Calculations on the asymmetric 48.6° grain boundary (2 -5 0)/(-14 -1 8) (Σ87) in fcc Cu with LAK + Landauer transport (remark: the same calculation in r2SCAN missed its lab check) yield a specific resistance of 0.219 fΩ m², a mean electron reflection probability (incident from the (2 -5 0) grain) of 19.7 %, a mean electron reflection probability (incident from the (-14 -1 8) grain) of 20.5 % and a Landauer conductance per area of 0.9189 ×10¹⁵ S/m².